DFT results

PtPdSi2 in Pmn2_1, no. 31 / PBE / mean density of states in a window of roughly ±0.4 eV centred on E_F: 0.273 states/eV per atom
Hf2TiNbN4 in Pmn21, Na substituting for Hf (site 2 of 2), 25% Na / RPBE / mean density of states in a window of roughly ±0.4 eV centred on E_F: 0.273 states/eV per atom
TiMoS2Te2 in P3m1, no. 156, Ti-site Sn, 1 out of 4 / PBE+D3(BJ) / mean density of states in a window of roughly ±0.4 eV centred on E_F: 0.391 states/eV per atom
TaNbW2S8 in P1, no. 1 / r2SCAN+rVV10 (remark: doubtful) / mean density of states in a window of roughly ±0.4 eV centred on E_F: 0.385 states/eV per atom